Simulation summary

MoRuHg in I4mm (on the lattice of MoRuAu) was studied in LAK, where its electronic DOS in a window of about ±0.2 eV centered on the Fermi energy equals 0.560 states/eV per atom and its ⟨vF⟩ equals 3.617 10⁵ m/s.
ordered Sn0.25Si0.625Ge0.125 in Pm was studied in r2SCAN, where its V/N equals 24 Å^3/atom.
LaAg4 in I4/mmm was studied in HSE06, where its V/N equals 22 Å^3/atom.
Within HSE06, CaB2C2 in I4/mcm is found to have a calculated band gap of 1.0 eV.